Computed values

Calculations on an interstitial Ru atom in 4H-silicon carbide (4H polytype, charge -1, spin 1/2, about C1 symmetry, nucleus: Si with 4 C at 1.86 to 2.01 Å and 1 Ru at 2.28 Å, 2.28 Å from the atom with the most spin) with r2SCAN on HSE06 geometries (remark: the isotropic part lacks core polarization) yield an isotropic ²⁹Si hyperfine coupling a of 14.2 MHz and an axial ²⁹Si hyperfine coupling b (A∥ = a + 2b) of -0.69 MHz. Calculations on substitutional B complexed with substitutional Te in c-silicon (charge 0, spin 1/2, about Cs symmetry, nucleus: Si with 3 Si at 2.33 to 2.34 Å and 1 Te at 2.66 Å, with the most spin, mean of 2 alike) with hybrid DFT (HSE06) (remark: the cell is far too small for this state; sensitive to the k-mesh; the isotropic part lacks core polarization) yield an isotropic ²⁹Si hyperfine coupling a of -9.54 MHz and an axial ²⁹Si hyperfine coupling b (A∥ = a + 2b) of -8.63 MHz. With PBEsol on HSE06 geometries, we obtain for an Al-on-Si substitution complexed with an interstitial Na atom in alpha-quartz silica [P3_221, #154] (charge -1, spin 1/2, about C1 symmetry, nucleus: Si with 4 O at 1.65 to 1.78 Å, with the most spin) (remark: this charge is never the stable one; the isotropic part lacks core polarization) an isotropic ²⁹Si hyperfine coupling a of -945 MHz and an axial ²⁹Si hyperfine coupling b (A∥ = a + 2b) of -35.7 MHz. Calculations on a B-on-Si substitution complexed with a Si-on-N antisite defect in β-silicon nitride (charge +1, spin 1/2, on the N site with 3 Si at a mean 1.73 Å, about C1 symmetry, nucleus: Si with 3 N at 1.70 to 1.73 Å and 1 Si at 2.21 Å, 2.21 Å from the atom with the most spin) with DD-PBE0 on HSE06 geometries (remark: the isotropic part lacks core polarization) yield an isotropic ²⁹Si hyperfine coupling a of -26.3 MHz and an axial ²⁹Si hyperfine coupling b (A∥ = a + 2b) of -3.61 MHz.